First-principles data

Cl-terminated Si(100)-(2×1) (one Cl per dimer atom), etch step (*Si)2(*SiCl)Si• + FNO(g) → (*Si)2(*SiCl)SiF + NO(g) (the dangling bond taking F from FNO), simulation cell of 1.18 nm²; r2SCAN+rVV10; new Si-F bond length in the product: 1.60 Å
a-SiO2 surface with OH coverage of 4.1 nm⁻², etch step (*O)3SiF + CH2F2(g) → (*O)2SiF2 + *OCH2F (CH2F2 breaking the Si-O back bond), Si site, starting coordination 1 F (1.58 Å) + 3 O (1.60, 1.61, 1.63 Å), rupture of the 1.63 Å bond, lateral cell area 1.45 nm²; r2SCAN+rVV10 (remark: one patch of a glass that a learned potential made; one site of one small amorphous model; the reference surface relaxed to a lower form; the surface is metastable, as it has a lower form); new Si-F bond length in the product: 1.58 Å; new O-C bond length in the product: 1.39 Å